DFT results

| compound | theory | remark | dissociation energy at 0 K [eV] |
|---|---|---|---|
| the gas-phase dissociation ClO2F⁺ (in loosely held pieces) → ClO2⁺ + F | ωB97M-V//ωB97X-D3(BJ) | not checked against measurements | 0.13 |